First-principles data

With HSE06 hybrid DFT, we obtain for BaSbO3 [R3] (at the lattice parameters of BaBiO3) a mean distance to the nearest neighbour of 2.163 Å and a mean distance from the Sb site to its 6 nearest neighbours of 2.212 Å. With r2SCAN meta-GGA, we obtain for Al2PAs [R3m] (under biaxial strain of +2.25% in the (0001) plane, other dimensions fixed) a mean distance to the nearest neighbour of 2.422 Å, a shortest distance from P to its first shell of neighbours of 2.388 Å and a longest distance from P to its first shell of neighbours of 2.441 Å. Calculations on Y4Ru3In [P4/mmm] (on the lattice of Sc4Ru3In) with r2SCAN meta-GGA yield a mean distance to the nearest neighbour of 2.815 Å and a mean distance from the Y site to its 13 nearest neighbours of 2.990 Å. Calculations on Ir2TiSc [Cmmm] (at the lattice parameters of ScHfIr2) with r2SCAN meta-GGA yield a mean distance to the nearest neighbour of 2.812 Å and a mean distance from the Ti site to its 14 nearest neighbours of 2.997 Å. With r2SCAN meta-GGA, we obtain for ScNaFr2Br2Cl4 [I4/mmm] (at the lattice parameters of Fr2AgScBr2Cl4) a mean distance to the nearest neighbour of 2.811 Å and a mean distance from the Na site to its 6 nearest neighbours of 2.824 Å. With r2SCAN meta-GGA, we obtain for In4AsPSb2 [Cm] (+2.4% shear strain between [010] and [100]) a mean distance to the nearest neighbour of 2.651 Å, a shortest distance from P to its first shell of neighbours of 2.572 Å and a longest distance from P to its first shell of neighbours of 2.630 Å. Calculations on MoV3S5Se3 [P3m1] (at the lattice parameters of W3MoS5Se3) with r²SCAN+D3(BJ) yield a mean distance to the nearest neighbour of 2.395 Å and a mean distance from the V site to its 6 nearest neighbours of 2.413 Å. With r2SCAN meta-GGA, we obtain for BiCdCs [P4/nmm] (applied [100]–[001] shear of +3.6%) a mean distance to the nearest neighbour of 3.319 Å, a shortest distance from Cd to its first shell of neighbours of 3.052 Å and a longest distance from Cd to its first shell of neighbours of 3.085 Å. With r2SCAN meta-GGA, we obtain for Cs2LaBiS4 [P2/m] (on the lattice of Rb2LaBiS4) a mean distance to the nearest neighbour of 2.983 Å and a mean distance from the Cs site to its 6 nearest neighbours of 3.397 Å. Calculations on AlIn3P3Sb [R3m] (applied [0001]–[11-20] shear of +2.25%) with r2SCAN meta-GGA yield a mean distance to the nearest neighbour of 2.552 Å, a shortest distance from Sb to its first shell of neighbours of 2.650 Å and a longest distance from Sb to its first shell of neighbours of 2.723 Å. Calculations on Sc2AlN3 [C2/m] (+2.25% shear strain between [010] and [100]) with HSE06 hybrid DFT yield a mean distance to the nearest neighbour of 2.104 Å, a shortest distance from Al to its first shell of neighbours of 2.062 Å and a longest distance from Al to its first shell of neighbours of 2.231 Å. With r2SCAN meta-GGA, we obtain for InGa2As3 [C222] (on the lattice of InGa2P3) a mean distance to the nearest neighbour of 2.401 Å and a mean distance from the As site to its 4 nearest neighbours of 2.429 Å. Calculations on GaCoMn2 [F-43m] (under biaxial strain of +2.4% in the (111) plane, other dimensions fixed) with r2SCAN meta-GGA yield a mean distance to the nearest neighbour of 2.541 Å, a shortest distance from Mn to its first shell of neighbours of 2.532 Å and a longest distance from Mn to its first shell of neighbours of 2.613 Å. With HSE06+D3, we obtain for γ-GaSe [R3m] (+4.5% shear strain between [11-20] and [1-100]) a mean distance to the nearest neighbour of 2.443 Å, a shortest distance from Se to its first shell of neighbours of 2.442 Å and a longest distance from Se to its first shell of neighbours of 2.475 Å. Calculations on tungstenite (WS2) [P6_3/mmc] (under biaxial strain of +2% in the (0001) plane, other dimensions fixed) with r²SCAN+D3(BJ) yield a mean distance to the nearest neighbour of 2.420 Å, a shortest distance from W to its first shell of neighbours of 2.420 Å and a longest distance from W to its first shell of neighbours of 2.420 Å. Calculations on SiSn [R-3m] (+1% uniaxial strain along [0001], other dimensions held) with r2SCAN meta-GGA yield a mean distance to the nearest neighbour of 2.564 Å, a shortest distance from Si to its first shell of neighbours of 2.520 Å and a longest distance from Si to its first shell of neighbours of 2.608 Å. Calculations on Al3GaPAs3 [Amm2] (under biaxial strain of +3% in the (001) plane, other dimensions fixed) with r2SCAN meta-GGA yield a mean distance to the nearest neighbour of 2.462 Å, a shortest distance from As to its first shell of neighbours of 2.483 Å and a longest distance from As to its first shell of neighbours of 2.516 Å. Calculations on GaAl5As6 [P-4m2] (on the lattice of GaAl5P6) with r2SCAN meta-GGA yield a mean distance to the nearest neighbour of 2.368 Å and a mean distance from the As site to its 4 nearest neighbours of 2.368 Å. With r2SCAN meta-GGA, we obtain for PbO2 [P4_2/mnm] (at the lattice parameters of SnO2) a mean distance to the nearest neighbour of 2.047 Å and a mean distance from the Pb site to its 6 nearest neighbours of 2.068 Å. With r2SCAN meta-GGA, we obtain for GaFeCo2 [P4/mmm] (at the lattice parameters of Co2FeAl) a mean distance to the nearest neighbour of 2.453 Å and a mean distance from the Ga site to its 8 nearest neighbours of 2.453 Å. Calculations on Hg3SeTe2 [I-4m2] (-2.25% uniaxial strain along [100], other dimensions held) with r2SCAN meta-GGA yield a mean distance to the nearest neighbour of 2.751 Å, a shortest distance from Te to its first shell of neighbours of 2.808 Å and a longest distance from Te to its first shell of neighbours of 2.813 Å. With HSE06 hybrid DFT, we obtain for AlInNa2Se4 [I-4] (at the lattice parameters of Ag2InAlSe4) a mean distance to the nearest neighbour of 2.475 Å and a mean distance from the Na site to its 4 nearest neighbours of 2.727 Å. Calculations on Cu2Mg2Eu3P4 [P-3m1] (at the lattice parameters of Ba3Mg2Cu2P4) with DFT (PBEsol) yield a mean distance to the nearest neighbour of 2.703 Å and a mean distance from the Eu site to its first shell of neighbours of 3.251 Å. Calculations on MgCa2Se3 [P-3m1] (at the lattice parameters of Ca2MgS3) with r2SCAN meta-GGA yield a mean distance to the nearest neighbour of 2.744 Å and a mean distance from the Se site to its 6 nearest neighbours of 2.770 Å.